First-principles data

With DFT-r2SCAN, we obtain for NbP2O7 (space group P21) a B/G ratio of 1.96, a compressional wave velocity of 5.76 km/s, a transverse acoustic velocity of 3.18 km/s, an average sound velocity of 3.54 km/s, a Debye characteristic temperature of 436 K and a minimal lattice thermal conductivity (k_min) of 1.2 W/(m K).
Calculations on triclinic NSe2 (space group No. 1) with r²SCAN+rVV10 yield a B/G ratio of 1.99, a compressional wave velocity of 1.74 km/s, a transverse acoustic velocity of 0.95 km/s, an average sound velocity of 1.06 km/s, a Debye characteristic temperature of 104 K and a minimal lattice thermal conductivity (k_min) of 0.22 W/(m K).
Calculations on orthorhombic Sr2AuAl3 (space group No. 69) with DFT-r2SCAN (remark: metallic, and in good metals electrons carry most of the heat) yield a B/G ratio of 1.82, a compressional wave velocity of 4.01 km/s, a transverse acoustic velocity of 2.26 km/s, an average sound velocity of 2.51 km/s, a Debye characteristic temperature of 250 K and a minimal lattice thermal conductivity (k_min) of 0.53 W/(m K).
Calculations on Cu2MgSiSeS3 (space group Cm) with DFT-r2SCAN yield a B/G ratio of 2.52, a compressional wave velocity of 5.57 km/s, a transverse acoustic velocity of 2.84 km/s, an average sound velocity of 3.18 km/s, a Debye characteristic temperature of 353 K and a minimal lattice thermal conductivity (k_min) of 0.87 W/(m K).
With DFT-r2SCAN, we obtain for Sr2RhPt3Zn4 (space group P-4m2) (remark: metallic, and in good metals electrons carry most of the heat) a B/G ratio of 3.36, a compressional wave velocity of 3.78 km/s, a transverse acoustic velocity of 1.74 km/s, an average sound velocity of 1.96 km/s, a Debye characteristic temperature of 218 K and a minimal lattice thermal conductivity (k_min) of 0.56 W/(m K).
With DFT-r2SCAN, we obtain for tetragonal Mg2TiIr5B2 (space group No. 127) (remark: metallic, and in good metals electrons carry most of the heat) a B/G ratio of 2.00, a compressional wave velocity of 5.40 km/s, a transverse acoustic velocity of 2.96 km/s, an average sound velocity of 3.30 km/s, a Debye characteristic temperature of 416 K and a minimal lattice thermal conductivity (k_min) of 1.1 W/(m K).
With DFT-r2SCAN, we obtain for monoclinic Zn2Ti3O8 (space group No. 12) a B/G ratio of 3.00, a compressional wave velocity of 7.00 km/s, a transverse acoustic velocity of 3.36 km/s, an average sound velocity of 3.78 km/s, a Debye characteristic temperature of 505 K and a minimal lattice thermal conductivity (k_min) of 1.5 W/(m K).
Calculations on Sc4NiRu2Sn (space group R-3m) with DFT-r2SCAN (remark: metallic, and in good metals electrons carry most of the heat) yield a B/G ratio of 2.74, a compressional wave velocity of 5.24 km/s, a transverse acoustic velocity of 2.59 km/s, an average sound velocity of 2.91 km/s, a Debye characteristic temperature of 334 K and a minimal lattice thermal conductivity (k_min) of 0.86 W/(m K).
Calculations on rhombohedral MgHgTe2 (space group No. 160) with r²SCAN+rVV10 yield a B/G ratio of 3.11, a compressional wave velocity of 3.15 km/s, a transverse acoustic velocity of 1.49 km/s, an average sound velocity of 1.68 km/s, a Debye characteristic temperature of 154 K and a minimal lattice thermal conductivity (k_min) of 0.32 W/(m K).
With DFT-r2SCAN, we obtain for KErP2S7 (space group P21/c) a B/G ratio of 1.86, a compressional wave velocity of 3.63 km/s, a transverse acoustic velocity of 2.03 km/s, an average sound velocity of 2.26 km/s, a Debye characteristic temperature of 233 K and a minimal lattice thermal conductivity (k_min) of 0.51 W/(m K).
With r²SCAN+U, we obtain for orthorhombic MnTi2O5 (space group No. 63) a B/G ratio of 2.71, a compressional wave velocity of 8.13 km/s, a transverse acoustic velocity of 4.04 km/s, an average sound velocity of 4.54 km/s, a Debye characteristic temperature of 592 K and a minimal lattice thermal conductivity (k_min) of 1.7 W/(m K).
With DFT-r2SCAN, we obtain for orthorhombic ScPdPtAg (space group No. 47) (remark: metallic, and in good metals electrons carry most of the heat) a B/G ratio of 2.40, a compressional wave velocity of 4.59 km/s, a transverse acoustic velocity of 2.38 km/s, an average sound velocity of 2.66 km/s, a Debye characteristic temperature of 312 K and a minimal lattice thermal conductivity (k_min) of 0.81 W/(m K).
Calculations on monoclinic Sn(BF4)F (space group No. 9) with r²SCAN+rVV10 yield a B/G ratio of 2.02, a compressional wave velocity of 3.00 km/s, a transverse acoustic velocity of 1.64 km/s, an average sound velocity of 1.83 km/s, a Debye characteristic temperature of 226 K and a minimal lattice thermal conductivity (k_min) of 0.60 W/(m K).
Calculations on cubic ZrPdAgZn (space group No. 216) with DFT-r2SCAN (remark: metallic, and in good metals electrons carry most of the heat) yield a B/G ratio of 7.36, a compressional wave velocity of 4.21 km/s, a transverse acoustic velocity of 1.43 km/s, an average sound velocity of 1.62 km/s, a Debye characteristic temperature of 188 K and a minimal lattice thermal conductivity (k_min) of 0.60 W/(m K).
Calculations on tetragonal Cu15Nb2V3S20 (space group No. 111) with DFT-r2SCAN yield a B/G ratio of 1.62, a compressional wave velocity of 4.52 km/s, a transverse acoustic velocity of 2.63 km/s, an average sound velocity of 2.92 km/s, a Debye characteristic temperature of 320 K and a minimal lattice thermal conductivity (k_min) of 0.74 W/(m K).
Calculations on MgBe2S3 (space group Cc) with DFT-r2SCAN yield a B/G ratio of 1.90, a compressional wave velocity of 7.82 km/s, a transverse acoustic velocity of 4.35 km/s, an average sound velocity of 4.84 km/s, a Debye characteristic temperature of 562 K and a minimal lattice thermal conductivity (k_min) of 1.4 W/(m K).